Relaxed structures from a DFT study of these cases:
- an N vacancy with added OH near the interface of Si3N4 on Si(001)
- an N vacancy near the interface of Si3N4 on Si(001)

They can include metastable forms and reference structures, such as a clean host or a free molecule. Learned potentials proposed many of the starting structures, and made any amorphous part.

A periodic cell (H19N71OSi163, charge +1, net moment 1 μB), relaxed in HSE06:
254
Lattice="11.5491 0 0 0 11.5491 0 0.5542 0.4135 28.1478" pbc="T T T"
N 6.865 3.521 0.029
Si 6.568 8.932 0.049
N 11.411 4.992 0.088
N 6.556 10.62 0.123
H 0.098 5.963 0.243
N 4.045 3.934 0.468
N 4.162 0.207 0.576
Si 9.717 0.437 0.812
Si 9.934 4.533 0.98
Si 9.72 8.452 0.978
Si 2.488 3.458 1.145
Si 5.647 3.795 1.216
Si 2.554 11.514 1.244
Si 2.821 7.726 1.344
Si 5.649 11.403 1.417
Si 5.213 7.827 1.56
Si 9.969 2.357 2.219
Si 2.128 5.662 2.343
Si 9.775 6.375 2.37
Si 5.89 5.802 2.513
Si 9.631 10.195 2.486
Si 5.993 1.914 2.576
Si 2.17 9.639 2.587
Si 2.269 1.806 2.703
Si 5.719 9.674 2.937
Si 8.036 2.167 3.722
Si 0.188 6.06 3.699
Si 0.203 2.157 3.786
Si 7.878 6.053 3.771
Si 0.101 9.89 3.768
Si 3.966 5.778 3.884
Si 7.826 9.855 3.957
Si 4.146 1.941 4.052
Si 3.842 9.745 4.226
Si 0.18 4.119 5.108
Si 7.928 4.086 5.114
Si 0.166 7.934 5.138
Si 0.164 0.236 5.186
Si 7.893 0.282 5.221
Si 7.853 7.893 5.239
Si 4.043 3.938 5.299
Si 3.948 7.708 5.314
Si 4.001 0.138 5.49
Si 9.825 4.076 6.514
Si 9.808 7.875 6.55
Si 9.81 0.201 6.589
Si 2.059 4.049 6.56
Si 6.016 4.047 6.554
Si 2.019 7.863 6.607
Si 5.928 7.855 6.592
Si 2.008 0.223 6.68
Si 6.009 0.208 6.673
Si 9.807 2.168 7.909
Si 5.961 5.949 7.949
Si 9.805 5.968 7.933
Si 9.805 9.796 7.935
Si 2.032 2.172 7.98
Si 5.97 2.165 7.971
Si 2.049 5.952 7.955
Si 2.063 9.791 7.962
Si 5.965 9.782 7.957
Si 4.002 2.178 9.285
Si 7.902 2.172 9.303
Si 11.679 2.175 9.341
Si 4.005 5.983 9.278
Si 7.875 5.975 9.305
Si 11.704 5.96 9.33
Si 4.014 9.807 9.29
Si 7.88 9.786 9.312
Si 11.712 9.777 9.337
Si 4.008 0.213 10.589
Si 7.879 0.216 10.6
Si 11.708 0.203 10.618
Si 3.994 4.095 10.668
Si 7.87 4.084 10.698
Si 11.707 4.088 10.73
Si 4.009 7.883 10.68
Si 7.858 7.875 10.696
Si 11.718 7.854 10.729
Si 5.935 0.26 11.924
Si 2.094 0.237 11.951
Si 5.909 4.107 12.03
Si 9.791 11.706 11.959
Si 2.105 4.114 12.078
Si 9.783 4.099 12.071
Si 9.769 7.836 12.061
Si 2.113 7.876 12.099
Si 5.921 7.903 12.066
Si 2.138 2.142 13.342
Si 9.806 2.093 13.261
Si 5.862 2.156 13.325
Si 9.769 9.788 13.338
Si 2.059 9.892 13.327
Si 5.947 9.923 13.298
Si 5.916 5.98 13.479
Si 9.767 5.976 13.526
Si 2.135 5.975 13.564
Si 7.851 2.038 14.517
Si 11.73 2.066 14.595
Si 4.008 10.101 14.604
Si 7.847 9.776 14.682
Si 11.682 9.799 14.692
Si 3.994 2.241 14.81
Si 7.806 5.891 14.891
Si 11.712 5.995 14.891
Si 4.084 6.034 14.996
Si 7.84 11.755 15.938
Si 7.892 3.772 16.043
Si 11.673 3.905 16.021
Si 4.108 8.261 15.957
Si 11.59 11.744 15.992
Si 7.756 7.899 16.143
Si 3.924 0.35 16.2
Si 11.817 7.985 16.212
Si 4.077 4.017 16.432
H 9.615 9.813 17.167
Si 9.681 0.692 17.316
Si 9.806 3.161 17.266
Si 9.736 8.315 17.294
Si 2.331 8.593 17.387
Si 5.99 11.72 17.362
Si 1.931 3.82 17.452
Si 5.882 8.558 17.454
Si 1.854 11.659 17.452
Si 6.189 3.265 17.598
N 6.065 10.161 18.165
N 2.081 10.126 18.261
N 6.248 1.576 18.448
N 2.739 7.357 18.55
O 1.246 1.086 18.683
N 5.615 7.408 18.735
H 6.834 10.121 18.843
N 9.794 3.971 18.871
N 6.671 4.351 18.929
N 1.329 4.58 18.948
H 6.409 6.806 18.917
H 11.567 7.179 18.934
N 4.016 5.076 19.433
Si 4.162 6.822 19.402
N 11.122 9.872 19.475
Si 9.894 11.116 19.455
Si 1.346 7.282 19.574
Si 9.83 8.673 19.603
Si 8.236 4.072 19.676
Si 11.336 4.187 19.726
Si 1.244 10.094 19.815
Si 5.402 4.344 20.136
N 8.714 10.001 20.091
Si 0.625 1.181 20.211
Si 6.442 1.639 20.183
H 4.189 2.336 20.155
Si 2.464 4.889 20.279
N 10.538 0.725 20.485
N 5.026 2.668 20.633
N 7.73 2.659 20.649
N 0.479 2.83 20.603
N 1.653 8.683 20.566
H 9.95 1.488 20.802
N 1.748 6.304 20.872
H 4.012 10.212 20.907
N 1.562 11.431 20.934
N 9.327 7.726 20.989
H 6.157 8.68 21.015
N 8.405 5.043 21.096
N 10.969 5.007 21.245
N 4.166 7.116 21.188
N 5.987 0.556 21.492
Si 2.595 7.692 21.559
Si 8.375 9.173 21.601
N 5.784 5.009 21.662
H 6.57 5.647 21.663
Si 9.636 6.125 21.691
N 6.645 9.197 21.743
N 3.105 4.309 21.79
N 4.022 10.37 21.914
Si 11.258 3.442 22.013
Si 8.3 3.594 22.014
Si 4.907 1.717 22.242
Si 4.292 5.649 22.206
N 3.2 1.529 22.35
Si 5.728 10.533 22.314
Si 2.665 11.404 22.291
N 9.776 2.752 22.355
H 11.62 8.717 22.491
Si 2.515 3.065 22.835
H 11.052 11.493 22.817
N 11.332 7.929 23.056
N 2.438 8.061 23.142
N 0.831 2.99 23.186
N 8.994 9.511 23.224
N 9.312 6.389 23.421
N 8.012 3.788 23.715
N 5.474 2.008 23.836
Si 9.842 8.059 23.836
N 10.915 11.49 23.826
N 8.245 0.916 23.857
Si 9.122 2.388 23.897
N 4.241 5.897 23.903
N 2.135 10.809 23.866
Si 1.128 7.4 23.951
N 6.079 10.799 24.011
N 1.388 5.755 24.083
H 4.465 7.905 24.245
Si 9.254 11.048 24.187
N 3.096 3.486 24.366
Si 2.689 9.213 24.363
Si 6.627 0.844 24.473
H 0.631 5.241 24.524
Si 8.415 5.306 24.493
Si 2.848 5.165 24.745
N 4.329 8.796 24.709
Si 12.004 2.719 24.828
Si 0.815 11.513 24.801
N 7.058 6.269 24.889
Si 5.509 5.613 25.023
N 10.299 2.505 25.051
Si 4.475 2.767 25.092
N 1.414 8.401 25.346
Si 5.587 9.739 25.307
N 1.308 1.465 25.533
N 10.109 8.382 25.556
N 5.242 4.114 25.792
N 11.97 4.063 25.882
N 8.81 10.812 25.854
N 9.136 4.864 26.016
N 6.592 0.987 26.198
Si 10.33 3.705 26.247
N 11.899 10.691 26.167
N 3.937 1.693 26.314
N 6.994 8.816 26.281
Si 11.671 9.016 26.279
Si 6.782 7.051 26.446
Si 8.828 9.203 26.36
N 2.828 5.311 26.478
N 4.768 10.553 26.527
N 5.205 6.492 26.557
Si 2.317 1.693 26.949
Si 5.053 0.603 27.013
H 4.072 10.005 27.013
Si 8.018 11.913 27.046
Si 4.45 5.043 27.074
Si 1.43 4.547 27.154
H 10.288 3.22 27.627
Si 8.596 5.063 27.686
N 7.805 6.565 27.687
Si 12.004 11.055 27.845
N 9.054 1.304 27.898
N 2.079 3.163 27.931
N 11.607 9.229 28.039
N 2.042 11.867 28.003
H 7.754 2.967 28.128
H 8.391 7.298 28.075
H 3.004 8.33 28.06
N 8.847 8.983 28.066

A periodic cell (H19N71OSi163), relaxed in HSE06:
254
Lattice="11.5491 0 0 0 11.5491 0 0.5542 0.4135 28.1478" pbc="T T T"
N 6.849 3.524 0.033
Si 6.544 8.937 0.034
N 11.393 4.998 0.098
N 6.536 10.624 0.122
H 0.067 5.976 0.236
N 4.027 3.935 0.463
N 4.144 0.219 0.573
Si 9.695 0.441 0.801
Si 9.913 4.54 0.983
Si 9.701 8.456 0.969
Si 2.473 3.458 1.141
Si 5.627 3.796 1.213
Si 2.54 11.518 1.239
Si 2.817 7.723 1.35
Si 5.632 11.406 1.409
Si 5.208 7.83 1.562
Si 9.957 2.356 2.217
Si 2.124 5.658 2.345
Si 9.768 6.38 2.374
Si 5.883 5.802 2.511
Si 9.625 10.196 2.484
Si 5.984 1.913 2.573
Si 2.169 9.641 2.588
Si 2.265 1.806 2.705
Si 5.715 9.679 2.935
Si 8.03 2.159 3.723
Si 0.186 6.057 3.699
Si 0.199 2.15 3.784
Si 7.874 6.048 3.773
Si 0.1 9.886 3.767
Si 3.965 5.773 3.888
Si 7.824 9.849 3.958
Si 4.145 1.934 4.057
Si 3.843 9.741 4.23
Si 0.19 4.111 5.106
Si 7.934 4.079 5.116
Si 0.176 7.929 5.139
Si 0.171 0.229 5.191
Si 7.899 0.274 5.226
Si 7.859 7.886 5.242
Si 4.054 3.932 5.304
Si 3.957 7.702 5.318
Si 4.012 0.13 5.499
Si 9.839 4.063 6.51
Si 9.821 7.865 6.549
Si 9.819 0.189 6.597
Si 2.071 4.038 6.563
Si 6.029 4.039 6.561
Si 5.939 7.845 6.6
Si 2.031 7.853 6.613
Si 2.019 0.212 6.689
Si 6.022 0.197 6.686
Si 9.83 2.16 7.913
Si 9.833 5.953 7.927
Si 9.825 9.779 7.943
Si 2.052 2.163 7.987
Si 5.994 2.158 7.982
Si 2.071 5.94 7.961
Si 5.984 5.941 7.961
Si 2.082 9.777 7.972
Si 5.988 9.766 7.972
Si 4.025 2.168 9.295
Si 7.931 2.166 9.313
Si 11.702 2.164 9.35
Si 11.727 5.943 9.336
Si 4.027 5.969 9.29
Si 7.914 5.958 9.302
Si 0.183 9.759 9.348
Si 4.036 9.788 9.302
Si 7.908 9.756 9.329
Si 4.04 0.199 10.593
Si 7.92 0.2 10.595
Si 11.738 0.19 10.625
Si 4.023 4.081 10.685
Si 7.909 4.083 10.71
Si 11.737 4.075 10.743
Si 7.917 7.835 10.718
Si 11.749 7.832 10.74
Si 4.043 7.865 10.698
Si 5.981 0.237 11.911
Si 2.127 0.225 11.955
Si 5.948 4.096 12.04
Si 9.823 11.693 11.968
Si 2.134 4.096 12.098
Si 9.821 4.095 12.093
Si 5.974 7.844 12.069
Si 9.827 7.813 12.111
Si 2.139 7.852 12.113
Si 6.055 9.876 13.248
Si 5.921 2.133 13.31
Si 9.831 2.082 13.267
Si 2.104 9.877 13.324
Si 2.17 2.12 13.358
Si 9.837 9.788 13.366
Si 5.932 5.945 13.531
Si 9.834 5.947 13.592
Si 2.169 5.957 13.591
Si 7.889 2.019 14.542
Si 4.117 10.004 14.503
Si 11.746 2.057 14.6
Si 7.911 9.771 14.7
Si 11.748 9.835 14.731
Si 4.065 2.212 14.781
Si 7.844 5.864 14.917
Si 11.794 5.968 14.984
Si 4.082 5.983 15.067
Si 4.109 0.235 16.032
Si 4.147 8.26 15.97
Si 7.93 11.745 15.981
Si 7.896 3.75 16.071
Si 11.747 3.836 16.094
Si 7.799 7.884 16.147
Si 11.671 11.781 16.06
Si 0.327 8.029 16.246
Si 4.086 3.92 16.489
H 9.627 9.817 17.168
Si 2.122 0.28 17.287
Si 9.82 3.171 17.281
Si 9.773 8.322 17.298
Si 9.748 0.711 17.398
Si 2.388 8.754 17.408
Si 6.068 11.707 17.38
Si 5.93 8.545 17.468
Si 6.196 3.236 17.64
Si 1.974 3.425 17.597
O 2.179 1.809 18.003
N 6.101 10.145 18.174
N 2.114 10.338 18.274
N 6.268 1.568 18.451
N 2.799 7.453 18.513
N 5.662 7.39 18.741
H 6.399 6.7 18.834
H 11.618 7.177 18.818
N 9.785 4.006 18.859
H 6.837 10.095 18.891
H 11.857 0.764 18.956
N 6.657 4.332 18.957
N 1.37 4.378 18.984
N 4.026 5.108 19.429
Si 4.186 6.843 19.403
Si 1.372 7.347 19.487
N 11.067 9.902 19.51
Si 9.8 8.665 19.609
Si 9.799 11.115 19.576
Si 8.229 4.052 19.691
Si 11.317 4.137 19.737
Si 1.2 10.187 19.788
N 8.624 9.933 20.058
Si 6.391 1.694 20.217
Si 5.368 4.298 20.189
Si 2.482 4.896 20.249
Si 11.835 1.077 20.417
N 1.64 8.742 20.489
N 7.796 2.623 20.644
N 11.835 2.74 20.621
N 5.084 2.705 20.708
N 1.739 6.34 20.767
N 10.262 0.548 20.879
H 3.958 10.266 20.894
N 9.296 7.713 20.992
N 1.471 11.476 20.963
N 8.396 5.037 21.103
H 6.079 8.655 21.058
H 9.655 1.305 21.182
N 10.971 5.011 21.24
N 4.139 7.169 21.179
N 5.969 0.552 21.497
Si 2.557 7.734 21.503
H 6.497 5.8 21.606
Si 8.307 9.148 21.598
N 5.769 5.101 21.666
Si 9.62 6.116 21.689
N 3.065 4.369 21.803
N 6.582 9.19 21.763
N 3.962 10.402 21.904
Si 11.2 3.458 22.036
Si 8.247 3.6 22.028
Si 4.865 1.779 22.157
Si 4.264 5.699 22.204
Si 5.68 10.564 22.298
Si 2.626 11.46 22.293
N 3.156 1.562 22.372
N 9.73 2.808 22.437
H 11.568 8.734 22.473
Si 2.489 3.094 22.826
H 10.98 11.485 22.831
N 11.289 7.942 23.037
N 2.384 8.087 23.094
N 0.798 3.013 23.189
N 8.944 9.511 23.22
N 9.29 6.386 23.425
N 7.936 3.802 23.744
N 5.422 2.013 23.816
Si 9.803 8.065 23.824
N 10.872 11.485 23.845
N 8.203 0.933 23.875
Si 9.06 2.417 23.945
N 4.205 5.934 23.91
Si 1.09 7.417 23.921
N 2.095 10.834 23.863
N 6.036 10.807 24.007
N 1.355 5.776 24.082
H 4.415 7.912 24.248
Si 9.206 11.058 24.183
Si 2.647 9.233 24.325
N 3.058 3.512 24.368
Si 6.567 0.864 24.451
H 0.596 5.264 24.52
Si 8.378 5.317 24.494
Si 2.817 5.187 24.741
N 4.279 8.811 24.7
Si 11.969 2.734 24.828
Si 0.777 11.524 24.8
N 7.03 6.29 24.895
Si 5.48 5.627 25.015
N 10.262 2.511 25.082
Si 4.444 2.776 25.064
N 1.38 8.416 25.317
Si 5.54 9.756 25.292
N 1.268 1.478 25.54
N 10.081 8.39 25.548
N 5.21 4.126 25.781
N 11.942 4.078 25.888
N 8.779 10.817 25.856
N 9.109 4.882 26.024
N 6.558 0.994 26.192
N 11.879 10.697 26.17
N 3.906 1.711 26.31
Si 10.305 3.723 26.258
N 6.964 8.824 26.29
Si 11.645 9.023 26.262
Si 8.803 9.208 26.355
N 2.799 5.325 26.482
Si 6.751 7.06 26.45
N 4.74 10.561 26.532
N 5.176 6.5 26.563
Si 2.29 1.703 26.943
Si 5.022 0.618 27.001
H 4.019 10.026 26.994
Si 7.984 11.921 27.033
Si 4.424 5.046 27.065
Si 1.408 4.557 27.154
H 10.266 3.248 27.643
Si 8.57 5.077 27.688
N 7.769 6.573 27.7
Si 11.985 11.055 27.842
N 9.023 1.306 27.9
N 2.053 3.171 27.937
N 11.589 9.227 28.033
N 2.02 11.876 28.006
H 7.739 2.971 28.124
H 8.363 7.306 28.075
H 2.994 8.327 28.069
N 8.827 8.986 28.063

A periodic cell (H19N71OSi163, charge -1, net moment 1 μB), relaxed in HSE06:
254
Lattice="11.5491 0 0 0 11.5491 0 0.5542 0.4135 28.1478" pbc="T T T"
N 6.865 3.516 0.035
Si 6.56 8.927 0.031
N 11.409 4.989 0.1
N 6.556 10.614 0.124
H 0.086 5.965 0.238
N 4.042 3.924 0.466
N 4.16 0.212 0.574
Si 9.709 0.432 0.805
Si 9.927 4.534 0.979
Si 9.712 8.449 0.974
Si 2.486 3.449 1.14
Si 5.642 3.788 1.213
Si 2.555 11.51 1.239
Si 2.829 7.718 1.347
Si 5.648 11.397 1.408
Si 5.22 7.824 1.559
Si 9.969 2.352 2.215
Si 2.135 5.654 2.343
Si 9.777 6.372 2.373
Si 5.893 5.797 2.51
Si 9.633 10.19 2.486
Si 5.996 1.906 2.573
Si 2.179 9.635 2.586
Si 2.276 1.799 2.703
Si 5.724 9.671 2.934
Si 8.041 2.158 3.72
Si 0.196 6.054 3.698
Si 0.209 2.148 3.781
Si 7.883 6.045 3.772
Si 0.109 9.883 3.765
Si 3.974 5.771 3.887
Si 7.832 9.848 3.958
Si 4.154 1.933 4.053
Si 3.851 9.739 4.228
Si 0.198 4.109 5.103
Si 7.941 4.076 5.114
Si 0.182 7.927 5.138
Si 0.178 0.229 5.186
Si 7.905 0.274 5.223
Si 7.866 7.885 5.24
Si 4.06 3.93 5.302
Si 3.963 7.702 5.317
Si 4.016 0.131 5.494
Si 9.846 4.061 6.507
Si 9.826 7.866 6.549
Si 9.826 0.191 6.591
Si 2.076 4.038 6.561
Si 6.036 4.04 6.559
Si 5.945 7.848 6.598
Si 2.036 7.855 6.612
Si 2.024 0.214 6.684
Si 6.025 0.201 6.679
Si 9.833 2.16 7.911
Si 9.837 5.951 7.923
Si 9.828 9.785 7.938
Si 2.055 2.164 7.986
Si 5.995 2.159 7.979
Si 2.073 5.941 7.959
Si 5.99 5.943 7.955
Si 2.084 9.782 7.969
Si 5.988 9.775 7.964
Si 4.027 2.169 9.293
Si 7.933 2.167 9.309
Si 11.704 2.166 9.349
Si 11.729 5.945 9.334
Si 4.033 5.972 9.281
Si 7.918 5.961 9.298
Si 0.185 9.767 9.345
Si 4.038 9.797 9.297
Si 7.907 9.775 9.317
Si 4.039 0.203 10.597
Si 7.917 0.209 10.604
Si 11.738 0.194 10.629
Si 4.025 4.086 10.678
Si 7.902 4.08 10.705
Si 11.737 4.077 10.741
Si 11.748 7.839 10.733
Si 4.045 7.869 10.685
Si 7.916 7.854 10.691
Si 5.976 0.242 11.923
Si 2.126 0.228 11.961
Si 5.943 4.087 12.04
Si 5.982 7.852 12.042
Si 9.823 11.706 11.976
Si 2.138 4.102 12.091
Si 9.814 4.1 12.084
Si 9.814 7.849 12.088
Si 2.142 7.859 12.1
Si 6.051 9.865 13.243
Si 5.892 2.134 13.335
Si 9.831 2.096 13.278
Si 2.121 9.873 13.323
Si 2.179 2.132 13.355
Si 9.849 9.807 13.381
Si 5.935 5.956 13.498
Si 9.799 5.979 13.542
Si 2.164 5.966 13.577
Si 7.876 2.018 14.539
Si 4.127 10.024 14.512
Si 11.762 2.093 14.6
Si 7.906 9.778 14.695
Si 11.775 9.871 14.741
Si 4.033 2.155 14.826
Si 7.832 5.87 14.902
Si 11.744 6.028 14.913
Si 4.098 5.994 15.034
Si 11.679 3.931 16.03
Si 4.142 8.25 15.953
Si 7.899 11.748 15.982
Si 11.737 0.283 16.065
Si 7.877 3.753 16.066
Si 7.793 7.886 16.139
Si 3.968 11.732 16.105
Si 0.323 8.034 16.23
Si 4.072 3.947 16.453
H 9.62 9.807 17.168
Si 9.76 0.689 17.342
Si 9.809 3.162 17.269
Si 9.768 8.311 17.294
Si 6.003 11.697 17.347
Si 2.392 8.678 17.416
Si 1.911 3.743 17.485
Si 5.915 8.536 17.459
Si 6.17 3.227 17.635
Si 1.982 11.804 17.624
H 2.854 1.319 18.248
N 6.096 10.135 18.159
N 2.128 10.174 18.309
N 6.241 1.56 18.438
N 2.768 7.393 18.545
N 5.643 7.372 18.729
O 0.688 0.696 18.818
H 6.378 6.678 18.813
H 6.856 10.099 18.849
N 9.783 3.991 18.859
H 11.595 7.183 18.892
N 6.645 4.317 18.958
N 1.325 4.52 18.98
Si 4.175 6.821 19.409
N 4.014 5.086 19.451
N 11.08 9.847 19.519
Si 9.856 11.102 19.518
Si 1.359 7.329 19.551
Si 9.807 8.651 19.611
Si 8.222 4.037 19.679
Si 11.314 4.155 19.734
Si 1.205 10.164 19.811
N 8.655 9.947 20.066
Si 6.389 1.675 20.201
Si 5.362 4.276 20.194
Si 2.467 4.902 20.277
Si 0.422 1.096 20.363
N 7.798 2.604 20.634
N 11.919 2.771 20.614
N 1.632 8.723 20.553
N 10.363 0.602 20.744
N 5.086 2.683 20.714
N 1.744 6.332 20.842
H 3.958 10.226 20.932
H 9.744 1.352 21.032
N 9.299 7.703 21
N 1.49 11.431 21.039
N 8.393 5.02 21.097
H 6.103 8.645 21.062
N 10.962 5.004 21.248
N 4.154 7.154 21.192
N 5.982 0.535 21.498
Si 2.577 7.729 21.539
H 6.508 5.768 21.6
Si 8.329 9.152 21.59
N 5.776 5.075 21.672
Si 9.613 6.103 21.684
N 3.076 4.347 21.815
N 6.605 9.178 21.769
N 3.986 10.374 21.941
Si 11.227 3.446 22.025
Si 8.266 3.576 22.011
Si 4.88 1.758 22.16
Si 4.275 5.682 22.205
Si 5.701 10.549 22.301
Si 2.646 11.429 22.328
N 3.175 1.537 22.399
N 9.754 2.783 22.414
H 11.597 8.69 22.439
Si 2.504 3.071 22.833
H 11.021 11.484 22.827
N 11.316 7.941 23.058
N 2.419 8.07 23.137
N 0.812 3.002 23.194
N 8.964 9.505 23.222
N 9.298 6.38 23.423
N 7.965 3.787 23.731
N 5.443 2.001 23.821
Si 9.821 8.058 23.819
N 10.896 11.478 23.84
N 8.224 0.919 23.874
Si 9.087 2.4 23.925
N 4.22 5.914 23.915
Si 1.111 7.408 23.94
N 2.131 10.816 23.913
N 6.059 10.794 24.014
N 1.368 5.766 24.096
Si 9.229 11.046 24.178
H 4.442 7.901 24.263
N 3.069 3.495 24.378
Si 2.673 9.215 24.363
Si 6.588 0.852 24.451
H 0.604 5.249 24.517
Si 8.393 5.303 24.484
Si 2.831 5.171 24.743
N 4.305 8.789 24.735
Si 11.984 2.72 24.828
Si 0.794 11.508 24.809
N 7.043 6.272 24.896
Si 5.494 5.609 25.016
N 10.277 2.499 25.076
Si 4.46 2.761 25.064
N 1.399 8.396 25.349
Si 5.566 9.746 25.299
N 1.278 1.465 25.549
N 10.096 8.374 25.552
N 5.226 4.109 25.786
N 11.953 4.062 25.894
N 8.798 10.806 25.856
N 9.121 4.869 26.019
N 6.578 0.986 26.195
N 11.877 10.687 26.178
N 3.922 1.697 26.313
Si 10.315 3.708 26.253
N 6.984 8.811 26.293
Si 11.656 9.01 26.272
Si 6.767 7.045 26.448
Si 8.82 9.198 26.354
N 2.815 5.31 26.486
N 4.768 10.55 26.543
N 5.194 6.484 26.568
Si 2.305 1.692 26.943
Si 5.042 0.61 27.003
H 4.047 10.014 27.002
Si 8.003 11.91 27.032
Si 4.44 5.032 27.066
Si 1.421 4.545 27.154
H 10.266 3.236 27.639
Si 8.586 5.066 27.683
N 7.787 6.562 27.699
Si 11.997 11.046 27.847
N 9.038 1.296 27.902
N 2.068 3.159 27.939
N 11.603 9.218 28.043
N 2.035 11.864 28.007
H 7.753 2.962 28.125
H 8.382 7.296 28.07
H 3.006 8.322 28.065
N 8.842 8.976 28.064
